Calculations on KFeCl2F in P4/mmm with r2SCAN+U yield a n(F 2p) per atom summed over filled states of 5.7 and a centroid of the occupied F 2p PDOS (E_VBM = 0) of -4.41 eV.
With r²SCAN, we obtain for La3Ni4Ga2 in C2/m a n(Ga 4s) per atom summed over filled states of 1.2, a centroid of the occupied Ga 4s PDOS (E_F = 0) of -6.90 eV, a n(Ga 4p) per atom summed over filled states of 2.4 and a centroid of the occupied Ga 4p PDOS (E_F = 0) of -2.55 eV.
Calculations on AcSbS3 in P2_1/m with r2SCAN+rVV10 yield a n(Ac 6d) per atom summed over filled states of 1.7, a n(Ac 5f) per atom summed over filled states of 0.5, a centroid of the occupied Ac 5f PDOS (E_VBM = 0) of -2.78 eV, a n(Sb 5s) per atom summed over filled states of 1.6, a centroid of the occupied Sb 5s PDOS (E_VBM = 0) of -8.52 eV and a n(Sb 5p) per atom summed over filled states of 2.5.
With r²SCAN, we obtain for Y3RhO in Cmcm a n(Y 4d) per atom summed over filled states of 1.8, a centroid of the occupied Y 4d PDOS (E_F = 0) of -2.09 eV, a n(Rh 4d) per atom summed over filled states of 8.4, a centroid of the occupied Rh 4d PDOS (E_F = 0) of -2.55 eV, a n(O 2p) per atom summed over filled states of 4.9 and a centroid of the occupied O 2p PDOS (E_F = 0) of -5.58 eV.
With r²SCAN, we obtain for Y2Ir4CuGe3 in P-4m2 a n(Ge 4s) per atom summed over filled states of 1.4, a centroid of the occupied Ge 4s PDOS (E_F = 0) of -9.84 eV, a n(Ge 4p) per atom summed over filled states of 2.9 and a centroid of the occupied Ge 4p PDOS (E_F = 0) of -4.36 eV.
Calculations on C4H10Cl4S2Te in P2_1 with r2SCAN+rVV10 yield a n(C 2p) per atom summed over filled states of 3.4, a n(H 1s) per atom summed over filled states of 0.6, a centroid of the occupied H 1s PDOS (E_VBM = 0) of -5.41 eV, a n(Te 5s) per atom summed over filled states of 2.0, a centroid of the occupied Te 5s PDOS (E_VBM = 0) of -10.80 eV and a n(Te 5p) per atom summed over filled states of 2.7.
Calculations on Ba2Pt4Ge3Sb in P-4m2 with r²SCAN yield a n(Ge 4p) per atom summed over filled states of 2.9, a centroid of the occupied Ge 4p PDOS (E_F = 0) of -3.50 eV, a n(Sb 5s) per atom summed over filled states of 1.7, a centroid of the occupied Sb 5s PDOS (E_F = 0) of -9.78 eV, a n(Sb 5p) per atom summed over filled states of 3.5 and a centroid of the occupied Sb 5p PDOS (E_F = 0) of -3.71 eV.
With r²SCAN, we obtain for NaU3O5S3 in P-62m a n(S 3p) per atom summed over filled states of 4.5 and a centroid of the occupied S 3p PDOS (E_VBM = 0) of -2.26 eV.
Calculations on gadolinium oxytelluride (Gd2O2Te) in I4/mmm with r²SCAN yield a n(Te 5s) per atom summed over filled states of 1.7, a centroid of the occupied Te 5s PDOS (E_VBM = 0) of -10.42 eV, a n(Te 5p) per atom summed over filled states of 4.7 and a centroid of the occupied Te 5p PDOS (E_VBM = 0) of -1.87 eV.
With r²SCAN, we obtain for Tl2Cr2TeS6 in C2/m a n(Tl 6s) per atom summed over filled states of 1.8, a centroid of the occupied Tl 6s PDOS (E_VBM = 0) of -5.44 eV, a n(Tl 6p) per atom summed over filled states of 0.9, a n(Cr 3d) per atom summed over filled states of 4.7, a centroid of the occupied Cr 3d PDOS (E_VBM = 0) of -2.78 eV and a n(Te 5s) per atom summed over filled states of 1.9.
Calculations on SrAgZn2 in R3m with r²SCAN yield a n(Ag 4d) per atom summed over filled states of 9.9, a centroid of the occupied Ag 4d PDOS (E_F = 0) of -5.23 eV, a n(Zn 3d) per atom summed over filled states of 10 and a centroid of the occupied Zn 3d PDOS (E_F = 0) of -7.50 eV.
Calculations on Ti5NbRh2 in I4/mmm with r²SCAN yield a n(Ti 3d) per atom summed over filled states of 2.9, a centroid of the occupied Ti 3d PDOS (E_F = 0) of -1.60 eV, a n(Nb 4d) per atom summed over filled states of 4.6, a centroid of the occupied Nb 4d PDOS (E_F = 0) of -1.58 eV, a n(Rh 4d) per atom summed over filled states of 8.3 and a centroid of the occupied Rh 4d PDOS (E_F = 0) of -3.16 eV.